DFT (PBEsol) run on WIr3O8 in R-3, No. 148, +1.2% (0001) biaxial strain finished: volume = 9.9 Å³/atom
PET-OMat-S (machine-learned potential) run on EuAgBi in P63/mmc, No. 194, (0001) in-plane biaxial strain of +3%, no out-of-plane cell relaxation finished: energy relative to the unstrained cell = 19.61 meV/atom, mean in-plane stress, positive in tension = 3.368 GPa
PBEsol+D3(BJ) run on GaAlSb2 in P-4m2, No. 115 (remark: without LO-TO splitting) finished: highest zone-center phonon frequency = 341 cm-1
DFT-LDA run on W2SeTe3 in P3m1, No. 156, ε_[11-20] = -1.2%, uniaxial finished: theoretical smallest direct gap = 1.065 eV